Calculated properties

compound, case, theory, remark, quadrupole coupling C_Q of ⁷¹Ga [MHz]
low-density a-InGaZnO4 model with ρ = 4.75 g·cm⁻³, "Ga atom (bonded to 4 O at 1.78 to 1.86 Å), pristine, quenched model 3", r2SCAN with semicore states, such values missed their lab check; a learned potential made the glass, -14.1